First-principles data

Compound & Symmetry & System & Functional & Remark & Result \\
\hline
an isolated pair of neutral Ca and Mo atoms & - & lowest electronic state found, head-on collision, by centre-of-mass energy & scalar-relativistic Hartree-Fock & not checked against measurements & distance of closest approach (at 1 eV) 2.657 Å; distance of closest approach (at 3 eV) 2.242 Å; distance of closest approach (at 10 eV) 1.723 Å; distance of closest approach (at 30 eV) 1.378 Å; distance of closest approach (at 100 eV) 1.060 Å; distance of closest approach (at 300 eV) 0.813 Å \\
4-atom platinum cluster on an unsupported MoS$_{2}$ monolayer with one out of 16 upper-layer S atoms missing & - & putative global minimum, unreacted with the surface & DFT-PBEsol & the same calculation in r2SCAN+rVV10 missed its lab check; the program warned about an electronic state & binding energy per atom against free atoms (positive if bound) 5.10 eV \\
single interstitial Ir atom in a-SiO$_{2}$ & - & charge state +3, E$_{F}$ at midgap, averaged over the lowest-energy site of each cell & DD-PBE0 on r2SCAN geometries & not checked against measurements; a learned potential made the glass & solution energy (against a free Ir atom) 3.27 eV \\
wurtzite AlN co-doped with Ca (16.7% of cation sites) and Zr (16.7% of cation sites) & - & film orientation (0001), +1% biaxial strain, Al$_{32}$Ca$_{8}$Zr$_{8}$N$_{48}$ simulation cell, one quasi-random structure & DFT (LDA) & not checked against measurements & lattice constant a 3.318 Å; lattice constant c 5.023 Å \\
TiTaN$_{2}$ & I4$_{1}$/amd & Ru dopant on a N site (Ru$_{N}$), chemically ordered alloy & optB86b-vdW on r2SCAN geometries & not checked against measurements & solution energy (against bulk Ru and N2) 7.13 eV \\
non-crystalline HfO$_{2}$ with 6.7 surface OH groups per square nanometer & - & reaction C4H12NOSi* + H* → C4H13NOSi at a full inhibitor layer of bis(dimethylamino)dimethylsilane (bound by SiMe2(NMe2)2 + H* → SiC4H12N* + C2H7N; 1.7 per nm²), simulation cell cross-section 1.19 nm² & transition-state theory on rev-vdW-DF2//r2SCAN+rVV10 & r2SCAN+rVV10 missed its lab check on layers' densities and losses; one patch of a glass that a learned potential made & Arrhenius activation energy of the forward reaction (250 °C) 1.01 eV; log10 of the rate constant of the forward reaction in s⁻¹ (250 °C) 1.6; log10 of the reverse rate constant in s⁻¹ (250 °C) 12.9; Arrhenius activation energy of desorption of the gaseous product (250 °C) 1.31 eV; log10 of the rate constant of desorption of the gaseous product in s⁻¹ (250 °C) 7.6 \\
4H-SiC (P63mc) with B on 2.08% of the Si sites (1.0×10²¹ cm⁻³) & - & periodic array of neutral dopants, site beside 4 C (hexagonal), at the undoped r2SCAN lattice, site symmetry 3m, no spin-orbit coupling & DFT (r2SCAN) & not checked against measurements; another form is close in energy, and other methods may prefer it & Fermi level below the valence band edge (undoped host with as many holes in jellium) 0.162 eV \\
amorphous oxide with a metal composition of In:Ga:Zn = 1:1:4 & - & Zn atom (bonded to 5 O; to 4 O without the defect; 2.68 Å from the defect) at interstitial H (charge +1; as a hydroxyl; nearest metals Zn at 2.4 Å, Ga at 2.5 Å, Zn at 2.7 Å, Zn at 2.7 Å and Zn at 2.7 Å) & DFT (r2SCAN) & not checked against measurements; a learned potential made the glass; includes a lasting rearrangement of the glass; without the cell's charged background, about 0.2 eV higher per unit of positive charge; with the core hole its sign may differ & initial-state Zn 1s binding-energy shift (relative to its element's mean in the defect-free film) 0.22 eV; initial-state Zn 1s binding-energy shift (relative to the same atom without the defect) -0.15 eV \\
In-Ga-O in the amorphous phase (In:Ga at. ratio 2:1) & - & H atom (of a hydroxyl; nearest O at 0.980 and 2.24 Å; its O has In at 2.19 Å (which has 6 O), In at 2.23 Å (6 O), In at 2.40 Å (5 O)) at interstitial H (charge +1; as a hydroxyl; nearest metals In at 2.6 Å, In at 2.6 Å, In at 2.9 Å, In at 3.2 Å and Ga at 3.4 Å) & HSE06 on r2SCAN geometries & such values missed their lab check, which had only other elements; a learned potential made the glass & quadrupole coupling C_Q of ²H 0.259 MHz; field-gradient asymmetry η 0.04 \\
amorphous oxide with a metal composition of In:Ga:Zn = 1:2:1 & - & Ga atom (bonded to 5 O; 2.57 Å from the defect) at interstitial H (charge -1; as a hydroxyl; nearest metals Ga at 2.5 Å, Ga at 2.6 Å, Ga at 2.6 Å, Ga at 2.6 Å and In at 2.6 Å) & DFT (r2SCAN) & such values missed their lab check; a learned potential made the glass; metals trap two of the electrons, and in HSE06 such forms are almost never as stable as charge +1 & quadrupole coupling C_Q of ⁷¹Ga -22.6 MHz; field-gradient asymmetry η 0.58 \\
single interstitial Au atom in a-W$_{2}$C & - & largest interstitial voids as initial sites, relaxed, arithmetic mean over sites & DFT (r2SCAN) & a learned potential made the glass & Bader charge of Au (at rest) -0.78 e; Bader volume of Au (at rest) 17.4 Å³; magnetic moment of Au (at rest) 0.0 μB; distance from Au to its nearest atom (at rest) 2.33 Å \\
amorphous oxide with a metal composition of In:Ga:Zn = 5:1:3 & - & In atom (bonded to 6 O; 2.58 Å from the defect) at interstitial H (charge -1; as a hydroxyl; nearest metals In at 2.4 Å, In at 2.6 Å, In at 2.6 Å, Ga at 2.7 Å and In at 3.0 Å) & DFT (r2SCAN) & not checked against measurements; a learned potential made the glass; the structure isn't a minimum in HSE06; it may ionize in a larger cell; metals trap two of the electrons, and in HSE06 such forms are almost never as stable as charge +1; without the cell's charged background, about 0.2 eV higher per unit of positive charge; with the core hole its sign may differ & initial-state In 1s binding-energy shift (relative to its element's mean in the defect-free film) 0.51 eV; initial-state In 1s binding-energy shift (relative to the same atom without the defect) 0.17 eV \\
gaseous YCl2(OMe) & - & name: dichloro(methoxo)yttrium & binary-encounter-Bethe (BEB) theory on Hartree-Fock orbitals with an ωB97M-V threshold & not checked against measurements; Hartree-Fock's electronic state may differ from DFT's & peak total electron-impact ionization cross section 14.5 Å²; electron energy at the peak of the ionization cross section 75 eV \\
LaOsGe$_{3}$ & I4mm & DFT-r2SCAN optimised crystal structure & DFT (r2SCAN) & - & mean Fermi velocity 5.65 ×10⁵ m/s \\
reaction AlH2(acac)* → AlH(acac)* + H* on Ir(111) & - & acac: acetylacetonate & harmonic transition-state theory on rev-vdW-DF2 & this method missed its lab check on barriers & log10 of the backward rate constant in s⁻¹ (300 °C, per site at unit coverages) 12.4; log10 of the reaction probability per collision from the gas (300 °C) 0.0 \\
aqueous oxidation of the Si-H bond of Si(OSiH3)3-H (a cluster model of silicon's native oxide) by H2O2 with HCl & - & 1 mol dm⁻³ preassociated etchant, 3 further water molecules treated explicitly, oxidation in more than one elementary step & ωB97M-V/SMD//B3LYP-D4 & this method missed its lab check; in ωB97M-V/SMD it lies below a neighboring minimum, so is no barrier from that side & Gibbs energy of the first transition state relative to the separated reactants (Si-O forms and H transfer, 25 °C) 86.1 kJ/mol \\
gaseous AlOCl2 & - & name: dichlorooxoaluminium & binary-encounter-Bethe (BEB) theory on Hartree-Fock orbitals with an ωB97M-V threshold & not checked against measurements & total electron-impact ionization cross section at 15 eV 0.660 Å²; total electron-impact ionization cross section at 20 eV 2.92 Å²; total electron-impact ionization cross section at 30 eV 6.05 Å²; total electron-impact ionization cross section at 50 eV 8.71 Å²; total electron-impact ionization cross section at 70 eV 9.31 Å²; total electron-impact ionization cross section at 100 eV 9.10 Å² \\
Ru(0001) surface with a 1/4 ML p(2×2) oxygen adlayer in hcp hollow sites & - & C atom (bonded to H, O and 2 C) of intact adsorbed iPrOH, coverage = 0.99/nm2 & r2SCAN ΔSCF on r2SCAN+rVV10 geometries & - & core-level C 1s binding energy (from the Fermi level, calibrated to one measured line) 286.44 eV \\
B-doped, O-deficient anatase TiO$_{2}$ (2 B_Ti + 1 V_O in 8 f.u.) & - & lowest in energy of the arrangements tried, cell shape and volume relaxed, space group P1, parent anatase cell axes with a ≤ b & r2SCAN+rVV10 & not checked against measurements; the anatase cell is probably only metastable & lattice constant a 3.710 Å; lattice constant b 3.823 Å; lattice constant c 9.439 Å; volume per formula unit 33.43 Å³; largest deviation of a cell angle from 90° 2.7 degrees \\
vacancy-compensated Zr-doped rocksalt AlN (Zr on 12.5% and vacancies on 4.17% of all cation sites) & - & unstressed, disorder represented by a single Al$_{40}$Zr$_{6}$N$_{48}$ quasirandom cell & HSE06 on r2SCAN+rVV10 geometries & this method missed its lab check & calculated band gap (counting any defect levels) 3.1 eV \\
O-deficient site (V_O) with 2 F added, close to the a-Al$_{2}$O$_{3}$/a-In$_{3}$GaZn$_{2}$O$_{8}$ interface & - & 0.4 angstroms inside the Al$_{2}$O$_{3}$ (amorphous) from interface 1 & DFT (r2SCAN) & one site in one model; a lower structure may be missing; not checked against measurements & binding energy (positive if bound) relative to 2 separate atoms of interstitial F 4.8 Å into the amorphous Al2O3 (Fermi level at the VBM of amorphous In3GaZn2O8) 1.06 eV; binding energy (positive if bound) relative to 2 separate atoms of interstitial F 4.8 Å into the amorphous Al2O3 (Fermi level at mid-gap of amorphous In3GaZn2O8) 1.06 eV; binding energy (positive if bound) relative to 2 separate atoms of interstitial F 4.8 Å into the amorphous Al2O3 (Fermi level at the CBM of amorphous In3GaZn2O8) 1.06 eV \\
amorphous Ga$_{2}$O$_{3}$ & - & O atom (bonded to 3 Ga; 2.83 Å from the defect) (the lower in coupling of 2 such) at an O vacancy holding one H (charge +1; as H on metal; the missing O was bonded to 3 Ga; nearest metals Ga at 1.8 Å, Ga at 2.0 Å, Ga at 2.9 Å, Ga at 3.0 Å and Ga at 3.4 Å) & LAK on r2SCAN geometries & such values missed their lab check; a learned potential made the glass & quadrupole coupling C_Q of ¹⁷O 4.76 MHz \\
gaseous NbF5(OH2) & - & name: aquapentafluoroniobium & binary-encounter-Bethe (BEB) theory on Hartree-Fock orbitals with an ωB97M-V threshold & not checked against measurements; its ionization threshold is unsure; Hartree-Fock's electronic state may differ from DFT's & total electron-impact ionization cross section at 200 eV 9.18 Å²; total electron-impact ionization cross section at 500 eV 6.19 Å²; total electron-impact ionization cross section at 1000 eV 3.98 Å² \\
the reaction CH3CCH2* → CH2CCH2* + H* on N-terminated ε-TaN(10-11) & - & - & optB88-vdW//rev-vdW-DF2 & the same calculation in rev-vdW-DF2 missed its lab check & activation barrier from the adsorbed reactant 0.37 eV \\